DFT results

Calculations on H interstitial in amorphous In-Zn-O (In:Zn = 5:1) (site-averaged value) with DD-PBE0 + transition-state theory with r2SCAN prefactors (remark: a learned potential made the glass; not checked against measurements; in r2SCAN it would probably ionise first at most sites; a larger cell would probably lower r2SCAN's barrier at some sites) yield a log10 of the lowest-barrier hop's rate per second (charge -1, H moves among the metals, at 100 °C) of 1.5.

Calculations on O interstitial in amorphous In-Ga-Zn-O (In:Ga:Zn = 10:1:1) (site-averaged value) with HSE06 + transition-state theory with r2SCAN prefactors (remark: a learned potential made the glass; not checked against measurements; it may sooner change its charge at most sites; a lower hop is often missed) yield a log10 of the lowest-barrier hop's rate per second (charge -2, the spare oxide ion moves on, at 100 °C) of 0.5, a log10 of the lowest-barrier hop's rate per second (charge -2, the spare oxide ion moves on, at 250 °C) of 4.1 and a log10 of the lowest-barrier hop's rate per second (charge -2, the spare oxide ion moves on, at 400 °C) of 6.1.

With HISS + transition-state theory with r2SCAN prefactors, we obtain for chlorine interstitial in low-density a-InGaZnO4 with a density of 5.24 g cm⁻³ (site-averaged value) (remark: a learned potential made the glass; not checked against measurements; a lower hop is often missed; one hop doesn't show how mobile it is; leaves out hops that are too fast for the theory, which lowers the mean) a log10 of the lowest-barrier hop's rate per second (charge -1, Cl moves to another place, at 100 °C) of 1.9, a log10 of the lowest-barrier hop's rate per second (charge -1, Cl moves to another place, at 250 °C) of 4.9 and a log10 of the lowest-barrier hop's rate per second (charge -1, Cl moves to another place, at 400 °C) of 6.7.

Calculations on F interstitial in amorphous In-Ga-Zn-O (In:Ga:Zn = 5:1:6) (site-averaged value) with HSE06 + transition-state theory with r2SCAN prefactors (remark: a learned potential made the glass; not checked against measurements; a lower hop is often missed; one hop doesn't show how mobile it is) yield a log10 of the lowest-barrier hop's rate per second (charge -1, F moves to another place, at 100 °C) of 0.6, a log10 of the lowest-barrier hop's rate per second (charge -1, F moves to another place, at 250 °C) of 4.2 and a log10 of the lowest-barrier hop's rate per second (charge -1, F moves to another place, at 400 °C) of 6.1.

With DD-PBE0 + transition-state theory with r2SCAN prefactors, we obtain for H interstitial in amorphous In-Ga-Zn-O (In:Ga:Zn = 2:1:3) (site-averaged value) (remark: a learned potential made the glass; not checked against measurements; leaves out hops that are too fast for the theory, which lowers the mean) a log10 of the lowest-barrier hop's rate per second (charge +1, the proton moves to another O, at 250 °C) of 8.2 and a log10 of the lowest-barrier hop's rate per second (charge +1, the proton moves to another O, at 400 °C) of 9.3.

Calculations on an O vacancy holding one H in amorphous In-Y oxide (In:Y = 5:1) (mean over sites) with HSE06 (relaxed in HSE06) + transition-state theory with r2SCAN prefactors (remark: a learned potential made the glass; not checked against measurements; in r2SCAN it would probably ionise first at some sites) yield a log10 of the lowest-barrier hop's rate per second (charge +1, H moves among the metals, at 100 °C) of -4.5, a log10 of the lowest-barrier hop's rate per second (charge +1, H moves among the metals, at 250 °C) of 0.6 and a log10 of the lowest-barrier hop's rate per second (charge +1, H moves among the metals, at 400 °C) of 3.5.

Calculations on H interstitial in amorphous In-Zn-O (In:Zn = 1:5) (site-averaged value) with HISS + transition-state theory with r2SCAN prefactors (remark: a learned potential made the glass; not checked against measurements; in r2SCAN it would probably ionise first at some sites; a larger cell would probably lower r2SCAN's barrier at some sites) yield a log10 of the lowest-barrier hop's rate per second (charge -1, H moves among the metals, at 100 °C) of -1.0.

Calculations on interstitial Cl in amorphous Ga-Zn oxide (Ga:Zn = 2:1) (mean over sites) with DD-PBE0 + transition-state theory with r2SCAN prefactors (remark: a learned potential made the glass; not checked against measurements; a lower hop is often missed; one hop doesn't show how mobile it is) yield a log10 of the lowest-barrier hop's rate per second (charge -1, Cl moves to another place, at 100 °C) of -5.3, a log10 of the lowest-barrier hop's rate per second (charge -1, Cl moves to another place, at 250 °C) of -0.2 and a log10 of the lowest-barrier hop's rate per second (charge -1, Cl moves to another place, at 400 °C) of 2.6.

Calculations on H interstitial in amorphous In-Hf-O (In:Hf = 5:1) (site-averaged value) with HISS + transition-state theory with r2SCAN prefactors (remark: a learned potential made the glass; not checked against measurements) yield a log10 of the lowest-barrier hop's rate per second (charge +1, the proton moves to another O, at 100 °C) of 3.9, a log10 of the lowest-barrier hop's rate per second (charge +1, the proton moves to another O, at 250 °C) of 6.5 and a log10 of the lowest-barrier hop's rate per second (charge +1, the proton moves to another O, at 400 °C) of 7.9.

With DD-PBE0 + transition-state theory with r2SCAN prefactors, we obtain for molecular N2 at an interstitial site in a-In-Ga-O (In:Ga atomic ratio 3:1) (mean of void-adjacent sites) (remark: a learned potential made the glass; not checked against measurements; a lower hop is often missed; one hop doesn't show how mobile it is) a log10 of the lowest-barrier hop's rate per second (charge 0, N2 moves to another place, at 100 °C) of -12.3, a log10 of the lowest-barrier hop's rate per second (charge 0, N2 moves to another place, at 250 °C) of -5.2 and a log10 of the lowest-barrier hop's rate per second (charge 0, N2 moves to another place, at 400 °C) of -1.3.

With DD-PBE0 + transition-state theory with r2SCAN prefactors, we obtain for H interstitial in amorphous In-Hf-Zn-O (In:Hf:Zn = 3:1:2) (site-averaged value) (remark: a learned potential made the glass; not checked against measurements) a log10 of the lowest-barrier hop's rate per second (charge +1, the proton moves to another O, at 100 °C) of 5.2 and a log10 of the lowest-barrier hop's rate per second (charge +1, the proton moves to another O, at 250 °C) of 7.4.

With HSE06 + transition-state theory with r2SCAN prefactors, we obtain for interstitial O in amorphous In-Zn oxide (In:Zn = 1:3) (mean over sites) (remark: a learned potential made the glass; not checked against measurements; it may sooner change its charge at some sites; a lower hop is often missed) a log10 of the lowest-barrier hop's rate per second (charge -2, the spare oxide ion moves on, at 100 °C) of 3.5, a log10 of the lowest-barrier hop's rate per second (charge -2, the spare oxide ion moves on, at 250 °C) of 6.2 and a log10 of the lowest-barrier hop's rate per second (charge -2, the spare oxide ion moves on, at 400 °C) of 7.7.

Calculations on an interstitial O2 molecule in amorphous In-Ga-Zn oxide (In:Ga:Zn = 4:1:1) (mean of void-adjacent sites) with HISS + transition-state theory with r2SCAN prefactors (remark: a learned potential made the glass; not checked against measurements; it may sooner change its charge at most sites; a lower hop is often missed; one hop doesn't show how mobile it is) yield a log10 of the lowest-barrier hop's rate per second (charge 0, O2 moves to another place, at 100 °C) of -11.1, a log10 of the lowest-barrier hop's rate per second (charge 0, O2 moves to another place, at 250 °C) of -4.4 and a log10 of the lowest-barrier hop's rate per second (charge 0, O2 moves to another place, at 400 °C) of -0.8.

With HISS + transition-state theory with r2SCAN prefactors, we obtain for interstitial H in amorphous In-Ti oxide (In:Ti = 5:1) (mean over sites) (remark: a learned potential made the glass; not checked against measurements; in r2SCAN it would probably ionise first at some sites) a log10 of the lowest-barrier hop's rate per second (charge -1, H moves among the metals, at 100 °C) of 3.0, a log10 of the lowest-barrier hop's rate per second (charge -1, H moves among the metals, at 250 °C) of 5.9 and a log10 of the lowest-barrier hop's rate per second (charge -1, H moves among the metals, at 400 °C) of 7.5.

Calculations on fluorine substituting for oxygen in amorphous indium gallium zinc oxide (In:Ga:Zn = 2:1:2) (site-averaged value) with HISS + transition-state theory with r2SCAN prefactors (remark: a learned potential made the glass; not checked against measurements; a lower hop is often missed; one hop doesn't show how mobile it is) yield a log10 of the lowest-barrier hop's rate per second (charge +1, F moves to another place, at 100 °C) of -8.2, a log10 of the lowest-barrier hop's rate per second (charge +1, F moves to another place, at 250 °C) of -2.1 and a log10 of the lowest-barrier hop's rate per second (charge +1, F moves to another place, at 400 °C) of 1.3.